{"compound": "amorphous ternary oxide containing gallium and zinc in a mole ratio of 1 to 1", "system": "Zn atom (with a share of the trapped electrons; neighbours O at 1.97, 1.99 and 2.05 Å; nearest metal Ga at 2.34 Å; 2.59 Å from the defect) at interstitial H (charge -1; as a hydroxyl; nearest metals Zn at 2.5 Å, Zn at 2.6 Å, Zn at 3.0 Å, Ga at 3.0 Å and Zn at 3.2 Å)", "method": "HSE06 ΔSCF on r2SCAN geometries", "remark": "not checked against measurements; a learned potential made the glass; metals trap two of the electrons; without the cell's charged background, about 0.2 eV higher per unit of positive charge", "core-level Zn 2p binding-energy shift (relative to its element's mean in the defect-free film) [eV]": -0.14}